Simulation summary

compound  space group  case  theory  result
triclinic rubidium silver fluoride Rb$_3$Ag$_3$F$_{13}$  No. 1  -  r2SCAN  calculated smallest direct gap 1.12 eV
tetragonal cesium potassium manganese chloride Cs$_2$KMnCl$_6$  No. 139  -  r²SCANh  energy gap at the r²SCANh level 1.31 eV; E$_g$,dir − E$_g$ (r2SCANh) 0.03 eV
tetragonal lanthanum tantalate  No. 88  -  HSE06  calculated smallest direct gap 6.53 eV
monoclinic CrB$_2$O$_4$  No. 14  double counting: following, kelvin: 600  PBEsol+DMFT at 600 K, paramagnetic  paramagnetic bandgap E$_g$ calculated with DMFT 3.0 eV; largest long-lived local moment along one axis in paramagnetic DMFT 3.9 μB; maximum root-mean-square z component of the instantaneous local moment in DMFT 3.97 μB